Formula; Symmetry; Theory; Formation energy from the elements [eV atom⁻¹]
Mg7 Y1; P-6m2; r²SCAN; 0.0
Fe2 Ga1 N1 Ni1; P4/mmm; r²SCAN; -0.2
Rb2Na4P6O18·6H2O; P-1; r²SCAN; -1.9
NaPbNpCl6; P-31c; r2SCAN+rVV10; -2.0